We ran transition-state theory on ωB97M(2)//PBE0-D3(BJ) on the gas-phase reaction ZnCl(NEt2) → ZnHCl + EtN=CHMe (remark: not checked against measurements) and found that its log10 of the high-pressure rate constant in s⁻¹ (200 °C) is -6.6, its log10 of the high-pressure rate constant in s⁻¹ (300 °C) is -3.1 and its log10 of the high-pressure rate constant in s⁻¹ (400 °C) is -0.5. When the gas-phase reaction GaH2(NEt2) → GaH2(NHEt) + C2H4 is calculated with transition-state theory on r2SCAN-D4//ωB97M-V (remark: not checked against measurements), the log10 of the high-pressure rate constant in s⁻¹ (200 °C) is -18.2, the log10 of the high-pressure rate constant in s⁻¹ (300 °C) is -12.6 and the log10 of the high-pressure rate constant in s⁻¹ (400 °C) is -8.6.